Simulation summary

| compound | space group | system | theory | shortest Au–S separation, defect charge +1 [Å] | shortest Au–S separation, defect charge 0 [Å] | shortest Au–S separation, defect charge -1 [Å] |
|---|---|---|---|---|---|---|
| zinc-blende ZnS | No. 216 | Au_i defect | DD-RSH-CAM | 2.27 | 2.26 | 2.28 |